Computed values

Formula, Space group, Case, Functional, Remark, Isotropic hyperfine parameter a for ²⁷Al [MHz], b(²⁷Al) = (A∥ − A_iso)/2 [MHz]
wurtzite AlN, -, "point defect Mo_Al, charge -1, spin 2, about C1 symmetry, nucleus: Al with 4 N at 1.86 to 1.91 Å, 3.13 Å from the atom with the most spin", DD-PBE0 on HSE06 geometries, the isotropic part lacks core polarization, 5.85, 0.45
alpha-Al2O3, R-3c, "Ga on Al's site next to interstitial O, charge -1, spin 1/2, about C1 symmetry, nucleus: Al with 6 O at 1.83 to 2.05 Å, 1.85 Å from the atom with the most spin", DD-PBE0 on HSE06 geometries, this charge is never the stable one; the isotropic part lacks core polarization, -13.7, 0.77